At the HSE level, TeO3 (R-3c) shows a calculated smallest direct gap of 2.886 eV.

At the r²SCAN level, dihafnium nitride (Hf2N) (R-3m, No. 166) shows a lowest optical phonon at the zone centre (negative if imaginary) of 117.6 cm⁻¹.